Calculated properties

Calculations on BaAg6Se4 (I4/mmm) with r2SCAN meta-GGA (remark: has imaginary modes; may be too low, without LO-TO splitting) yield an upper limit of the phonon spectrum of 170 cm^-1.
Calculations on KV(SO4)2 (R-3) with r2SCAN+U yield an upper limit of the phonon spectrum of 1285 cm^-1, a mean phonon frequency of 490 cm^-1, a Debye temperature θD from the average phonon frequency of 941 K, a maximum phonon gap width Δω_max of 315 cm^-1, a zero-point vibrational energy (ZPVE) of 91.2 meV atom⁻¹ and a cv at 298 K of 0.691 kJ/(kg K).
With r2SCAN+rVV10, we obtain for BaGdCl5 (C2/c) an upper limit of the phonon spectrum of 286 cm^-1, a highest zone-centre LO frequency of 284 cm^-1, a mean phonon frequency of 147 cm^-1, a Debye temperature θD from the average phonon frequency of 282 K, a maximum phonon gap width Δω_max of 0 cm^-1 and a zero-point vibrational energy (ZPVE) of 27.3 meV atom⁻¹.
Calculations on cubic double perovskite Sr2AlTaO6 with r2SCAN meta-GGA yield an upper limit of the phonon spectrum of 868 cm^-1, a mean phonon frequency of 350 cm^-1, a Debye temperature θD from the average phonon frequency of 671 K, a maximum phonon gap width Δω_max of 105 cm^-1, a zero-point vibrational energy (ZPVE) of 65.1 meV atom⁻¹ and a cv at 298 K of 0.401 kJ/(kg K).
Calculations on Ag2MnInS4 (I-4) with r2SCAN meta-GGA yield an upper limit of the phonon spectrum of 328 cm^-1, a mean phonon frequency of 172 cm^-1, a Debye temperature θD from the average phonon frequency of 331 K, a maximum phonon gap width Δω_max of 46 cm^-1, a zero-point vibrational energy (ZPVE) of 32.1 meV atom⁻¹ and a cv at 298 K of 0.360 kJ/(kg K).
With r2SCAN meta-GGA, we obtain for ordered Hg0.5Cd0.5O (C2/m) an upper limit of the phonon spectrum of 712 cm^-1, a highest zone-centre LO frequency of 697 cm^-1, a mean phonon frequency of 251 cm^-1, a Debye temperature θD from the average phonon frequency of 481 K, a maximum phonon gap width Δω_max of 190 cm^-1 and a zero-point vibrational energy (ZPVE) of 46.6 meV atom⁻¹.
With r2SCAN meta-GGA, we obtain for Sr2CuO2Br (R-3m) an upper limit of the phonon spectrum of 693 cm^-1, a highest zone-centre LO frequency of 693 cm^-1, a mean phonon frequency of 219 cm^-1, a Debye temperature θD from the average phonon frequency of 421 K, a maximum phonon gap width Δω_max of 170 cm^-1 and a zero-point vibrational energy (ZPVE) of 40.8 meV atom⁻¹.
With r2SCAN meta-GGA, we obtain for MgPt(BO3)2 (R-3) an upper limit of the phonon spectrum of 1382 cm^-1, a highest zone-centre LO frequency of 1382 cm^-1, a mean phonon frequency of 568 cm^-1, a Debye temperature θD from the average phonon frequency of 1089 K, a maximum phonon gap width Δω_max of 276 cm^-1 and a zero-point vibrational energy (ZPVE) of 105.6 meV atom⁻¹.
Calculations on Mn2Fe(PO4)3 (C2/c) with r2SCAN+U yield an upper limit of the phonon spectrum of 1272 cm^-1, a highest zone-centre LO frequency of 1272 cm^-1, a mean phonon frequency of 483 cm^-1, a Debye temperature θD from the average phonon frequency of 926 K, a maximum phonon gap width Δω_max of 169 cm^-1 and a zero-point vibrational energy (ZPVE) of 89.7 meV atom⁻¹.
Calculations on Ba2SrCaSb2O (Immm) with r2SCAN+rVV10 yield an upper limit of the phonon spectrum of 396 cm^-1, a highest zone-centre LO frequency of 345 cm^-1, a mean phonon frequency of 130 cm^-1, a Debye temperature θD from the average phonon frequency of 249 K, a maximum phonon gap width Δω_max of 0 cm^-1 and a zero-point vibrational energy (ZPVE) of 24.1 meV atom⁻¹.
With r2SCAN meta-GGA, we obtain for Cu2SiSe3 (Cc) an upper limit of the phonon spectrum of 449 cm^-1, a highest zone-centre LO frequency of 445 cm^-1, a mean phonon frequency of 176 cm^-1, a Debye temperature θD from the average phonon frequency of 338 K, a maximum phonon gap width Δω_max of 70 cm^-1 and a zero-point vibrational energy (ZPVE) of 32.8 meV atom⁻¹.
With r2SCAN+rVV10, we obtain for hexagonal Rb3Bi (remark: may be too low, without LO-TO splitting) an upper limit of the phonon spectrum of 92 cm^-1.
Calculations on La2AgCuO2Te2 (P-4m2) with r2SCAN meta-GGA yield an upper limit of the phonon spectrum of 504 cm^-1, a highest zone-centre LO frequency of 504 cm^-1, a mean phonon frequency of 161 cm^-1, a Debye temperature θD from the average phonon frequency of 309 K, a maximum phonon gap width Δω_max of 59 cm^-1 and a zero-point vibrational energy (ZPVE) of 30.0 meV atom⁻¹.
With r2SCAN meta-GGA, we obtain for LaBiO3 (R3c) an upper limit of the phonon spectrum of 548 cm^-1, a highest zone-centre LO frequency of 548 cm^-1, a mean phonon frequency of 245 cm^-1, a Debye temperature θD from the average phonon frequency of 470 K, a maximum phonon gap width Δω_max of 21 cm^-1 and a zero-point vibrational energy (ZPVE) of 45.6 meV atom⁻¹.
With r2SCAN+rVV10, we obtain for HfGeTe4 (Cmc21) an upper limit of the phonon spectrum of 230 cm^-1, a highest zone-centre LO frequency of 230 cm^-1, a mean phonon frequency of 117 cm^-1, a Debye temperature θD from the average phonon frequency of 225 K, a maximum phonon gap width Δω_max of 23 cm^-1 and a zero-point vibrational energy (ZPVE) of 21.9 meV atom⁻¹.
Calculations on CrB4 (Pnnm) with r2SCAN meta-GGA yield an upper limit of the phonon spectrum of 951 cm^-1, a mean phonon frequency of 584 cm^-1, a Debye temperature θD from the average phonon frequency of 1119 K, a maximum phonon gap width Δω_max of 73 cm^-1, a zero-point vibrational energy (ZPVE) of 108.5 meV atom⁻¹ and a cv at 298 K of 0.717 kJ/(kg K).
With r2SCAN meta-GGA, we obtain for U3O8(OH)2 (P-1) an upper limit of the phonon spectrum of 3583 cm^-1, a highest zone-centre LO frequency of 3583 cm^-1, a mean phonon frequency of 500 cm^-1, a Debye temperature θD from the average phonon frequency of 959 K, a maximum phonon gap width Δω_max of 2609 cm^-1 and a zero-point vibrational energy (ZPVE) of 92.9 meV atom⁻¹.
Calculations on alpha-Hg2MoO4 with r2SCAN+rVV10 yield an upper limit of the phonon spectrum of 904 cm^-1, a highest zone-centre LO frequency of 900 cm^-1, a mean phonon frequency of 305 cm^-1, a Debye temperature θD from the average phonon frequency of 586 K, a maximum phonon gap width Δω_max of 96 cm^-1 and a zero-point vibrational energy (ZPVE) of 56.8 meV atom⁻¹.
Calculations on La2AlCrO6 (C2/m) with r2SCAN+U yield an upper limit of the phonon spectrum of 757 cm^-1, a mean phonon frequency of 355 cm^-1, a Debye temperature θD from the average phonon frequency of 681 K, a maximum phonon gap width Δω_max of 37 cm^-1, a zero-point vibrational energy (ZPVE) of 66.0 meV atom⁻¹ and a cv at 298 K of 0.423 kJ/(kg K).
Calculations on K2BiInI6 (R3) with r2SCAN+rVV10 yield an upper limit of the phonon spectrum of 135 cm^-1, a highest zone-centre LO frequency of 135 cm^-1, a mean phonon frequency of 66 cm^-1, a Debye temperature θD from the average phonon frequency of 127 K, a maximum phonon gap width Δω_max of 0 cm^-1 and a zero-point vibrational energy (ZPVE) of 12.3 meV atom⁻¹.
Calculations on Ba4ZrSe6 (R-3c) with r2SCAN+rVV10 yield an upper limit of the phonon spectrum of 224 cm^-1, a highest zone-centre LO frequency of 224 cm^-1, a mean phonon frequency of 112 cm^-1, a Debye temperature θD from the average phonon frequency of 216 K, a maximum phonon gap width Δω_max of 0 cm^-1 and a zero-point vibrational energy (ZPVE) of 20.9 meV atom⁻¹.
With r2SCAN+rVV10, we obtain for LaPdSb2 (P4/nmm) an upper limit of the phonon spectrum of 173 cm^-1.
With r2SCAN+rVV10, we obtain for ordered Hg0.2Cd0.8Se (R3m) an upper limit of the phonon spectrum of 203 cm^-1, a highest zone-centre LO frequency of 202 cm^-1, a mean phonon frequency of 119 cm^-1, a Debye temperature θD from the average phonon frequency of 228 K, a maximum phonon gap width Δω_max of 0 cm^-1 and a zero-point vibrational energy (ZPVE) of 22.1 meV atom⁻¹.
With r2SCAN meta-GGA, we obtain for Bi12SnO20 (I23) an upper limit of the phonon spectrum of 651 cm^-1, a mean phonon frequency of 262 cm^-1, a Debye temperature θD from the average phonon frequency of 503 K, a maximum phonon gap width Δω_max of 44 cm^-1, a zero-point vibrational energy (ZPVE) of 48.7 meV atom⁻¹ and a cv at 298 K of 0.236 kJ/(kg K).